{"compound": "fully passivated Si(100)-2×1 with one OH on each dimer atom along one side of the row and one H on each along the other", "system": "gain peak (mostly the N-C stretch of CH3 bonded to N; the higher in wavenumber of 2 such) in the infrared difference spectrum (after less before, reacting groups only, field normal to the surface, 20 cm-1 line width) of the step O-H* + Hf(NEtMe)4 → O-Hf(NEtMe)3* + HNEtMe, 1.2 nm² cell", "method": "r²SCAN+rVV10", "remark": "the product may have lower forms", "harmonic wavenumber [cm-1]": 1172}
{"compound": "NH2-terminated α-cristobalite SiO2(101) (4.9 NH2/nm²)", "system": "band of the symmetric N-H stretch of weakly hydrogen-bonded NH2 bonded to Si (the higher in wavenumber of 2 such; 2 modes per cell) at the reacting site before the step N-H* + Hf(NEtMe)4 → N-Hf(NEtMe)3* + HNEtMe, 1.6 nm² cell", "method": "r²SCAN+rVV10", "remark": "such values missed their lab check in r2SCAN+rVV10; one of several forms of this termination", "intensity-weighted average harmonic wavenumber [cm-1]": 3460, "harmonic vibrational frequency upon H-to-D isotopic substitution [cm-1]": 2508}